DFT results

MoPd2Ge3 in Pmc2_1 was studied in r2SCAN, where its formation energy equals -0.32 eV/atom.